DFT results

GGA-PBEsol predicts that the Zn_In defect (site 5 of 5) in In5AlN4P2 (P3m1, trigonal) (Zn doping level: 5%) has a density of states within about 0.4 eV of the Fermi level of 0.101 states/eV per atom. LDA gives the Pd_i (q = 0) defect in Pt4PdS8 (R-3m, rhombohedral) (periodic cell with 26 atoms) a density of states within about 0.4 eV of the Fermi level of 0.356 states/eV per atom. r²SCAN+SOC predicts that the Va_Ga (q = 0) defect (10-fold site) in Mg7Ga4 (P-6m2, hexagonal) (periodic cell with 33 atoms) has a density of states within about 0.4 eV of the Fermi level of 0.299 states/eV per atom. r²SCAN+rVV10+SOC gives Hf2Nb16C15 (C2/m, monoclinic) (dopant pair: middle) a density of states within about 0.4 eV of the Fermi level of 0.301 states/eV per atom. r²SCAN gives ZrIr (P21/m) a density of states within about 0.4 eV of the Fermi level of 0.398 states/eV per atom. r²SCAN gives the Sc_Zr defect in Zr4RhCo (I422, tetragonal) (substitution level 1/16) a density of states within about 0.4 eV of the Fermi level of 1.099 states/eV per atom. HSE predicts that the Sb_Ta defect in TaSi4C5 (P3m1, trigonal) (substitution level 1/4) has a density of states within about 0.4 eV of the Fermi level of 0.136 states/eV per atom. r²SCAN predicts that Ni substituting for Cu (8-fold site) in Ag5Cu4 (I4/mmm) (6.25% Ni) has a density of states within about 0.4 eV of the Fermi level of 0.318 states/eV per atom. r²SCAN gives the Pd_i (q = 0) defect in SrPd2InSi (P4/nmm, tetragonal) (periodic cell with 30 atoms) a density of states within about 0.4 eV of the Fermi level of 0.475 states/eV per atom. r²SCAN predicts that the Hf_Nb defect in Zr4NbAu3 (P4/mmm, tetragonal) (substitution level 1/4) has a density of states within about 0.4 eV of the Fermi level of 0.935 states/eV per atom. r²SCAN+D4 gives a neutral In vacancy in SrAu4ZnIn (I-4m2) (28-atom cell) a density of states within about 0.4 eV of the Fermi level of 0.291 states/eV per atom. HSE predicts that Sr substituting for Ca in CaYPd6 (P4/mmm) (1 in 4) has a density of states within about 0.4 eV of the Fermi level of 0.336 states/eV per atom. HISS predicts that the N_O defect in Zr9Mo4O3 (P63/mmc, hexagonal) (substitution level 1/6) has a density of states within about 0.4 eV of the Fermi level of 0.431 states/eV per atom. GGA-PBEsol gives the Al_Ti defect in V2Ti2O7 (C2/m, monoclinic) (substitution level 1/6) a density of states within about 0.4 eV of the Fermi level of 0.443 states/eV per atom, a spin polarisation near the Fermi level of 96.60 %, a net spin moment of the cell of 11 μB and a largest spin moment on one atom of 1.478 μB. r²SCAN predicts that the Va_Hf (q = 0) defect (site 2 of 2) in Hf4ZnInC2 (P-6m2, hexagonal) (periodic cell with 32 atoms) has a density of states within about 0.4 eV of the Fermi level of 0.421 states/eV per atom. BEEF-vdW predicts that the Sb_Fe defect (site 4 of 4) in Fe13Ge3 (Pm-3m, cubic) (substitution level 1/26) has a density of states within about 0.4 eV of the Fermi level of 0.796 states/eV per atom, a spin polarisation near the Fermi level of -21.48 %, a net spin moment of the cell of 52.29 μB and a largest spin moment on one atom of 2.488 μB. AM05 predicts that the Pd_Ir defect in Y3Ir2RhZn3 (P-62m, hexagonal) (Pd doping level: 25%) has a density of states within about 0.4 eV of the Fermi level of 0.540 states/eV per atom. r²SCAN predicts that the C_N defect in Sc3GeN2 (P63/mmc, hexagonal) (substitution level 1/12) has a density of states within about 0.4 eV of the Fermi level of 0.212 states/eV per atom. r²SCAN+SOC predicts that WMo2CrN4 (P3m1, trigonal) (remark: doubtful: the average over energy may be far from the value at the Fermi level itself, and can even change the other way) has a density of states within about 0.4 eV of the Fermi level of 0.470 states/eV per atom. HSE predicts that YZrGe (I4/mmm, tetragonal) has a density of states within about 0.4 eV of the Fermi level of 0.852 states/eV per atom. r²SCAN predicts that the Co_Cu defect in Pt3Cu2Al10 (I4/mmm, tetragonal) (substitution level 1/4) has a density of states within about 0.4 eV of the Fermi level of 0.387 states/eV per atom. GGA-PBEsol predicts that the Ag_Pt defect (12-fold site) in TiPt2CuAl2 (P2/m, monoclinic) (substitution level 1/12) has a density of states within about 0.4 eV of the Fermi level of 0.471 states/eV per atom. GGA-PBEsol gives a neutral Ti vacancy in Ti2TaGe2 (P4/mbm) (30-atom cell) a density of states within about 0.4 eV of the Fermi level of 0.568 states/eV per atom. r²SCAN+SOC predicts that Hf4SiN3 (P63/mmc) (remark: doubtful: the k-mesh, or the interpolation on it, may be too coarse) has a density of states within about 0.4 eV of the Fermi level of 0.355 states/eV per atom.